formula & symmetry & method & enthalpy of formation [eV/atom] \\
\hline
K6AlVO6 & No. 8 & r2SCAN+U & -2.06 \\
half-Heusler LiAlSi & - & r2SCAN & -0.25 \\
SrFe2O4 & No. 36 & r2SCAN & -2.16 \\
MnNiAl2 & No. 139 & r2SCAN & -0.42 \\
LaY3Rh3PtSbTe3 & No. 160 & r2SCAN+rVV10 & -1.24 \\
Cu4GeO4 & P42/nmc & r2SCAN+U & -0.88 \\
Sc3P2Te & P63/mmc & r2SCAN+rVV10 & -1.68 \\
MoTc3Rh2Si6 & No. 143 & r2SCAN & -0.55 \\
Y2InN & No. 63 & r2SCAN & -1.22 \\
Cs2PbF6 & No. 164 & r2SCAN0 & -2.68 \\
B2P2O7F2 & P-1 & r2SCAN & -2.54 \\
BeGe3O7 & No. 63 & r2SCAN & -1.85 \\
ScGeAsO6 & No. 149 & r2SCAN & -2.23 \\
BiRhSe & No. 198 & r2SCAN+rVV10 & -0.50 \\
orthorhombic Y2TiO5 & - & r2SCAN & -3.74 \\
Mn4Ga3Ge & I4/mmm & r2SCAN & -0.19 \\